Simulation summary

When Ta2RhSe6 in C2/m is calculated with r²SCAN+rVV10, the density of states at the Fermi level is 0.27 per eV per atom.
We ran r²SCAN+rVV10 on La6CuTe5 in C2/m and found that its density of states at the Fermi level is 0.58 per eV per atom.
We ran r2SCAN on Ti2CuSi4 in Cmcm and found that its density of states at the Fermi level is 0.31 per eV per atom.
When Ta2PtAl in Immm is calculated with r2SCAN, the density of states at the Fermi level is 0.56 per eV per atom.
We ran r2SCAN on Mg3TaRh4 in R-3m and found that its density of states at the Fermi level is 0.26 per eV per atom.
When Rh6PtCu in C2/m is calculated with r2SCAN, the density of states at the Fermi level is 1.17 per eV per atom.
We ran r2SCAN on Zr3CrMn8 in P1 and found that its density of states at the Fermi level is 0.68 per eV per atom.
We ran r2SCAN on YCu2Sn2 in C2/m and found that its density of states at the Fermi level is 0.23 per eV per atom.